First-principles data

Compound & System & Theory & Remark & Hf 4f7/2 binding energy shift relative to the substrate peak [eV] \\
\hline
monoclinic HfO2(-111) hydroxylated to 2.3 bridged and 2.3 terminal OH groups/nm² & Hf atom (in C9H21HfO3; bonded to 3 O, and to 2 O of the surface) of the adsorbed product of the step O-H* + Hf(OiPr)4 → O-Hf(OiPr)3* + iPrOH, adsorbed at a surface density of 0.76 × 10¹⁴ per cm² & PBEsol ΔSCF on r2SCAN+rVV10 geometries & its lab check passed, but had no case like this; the product may have lower forms; less sure for a transition metal in a compound & -0.06 \\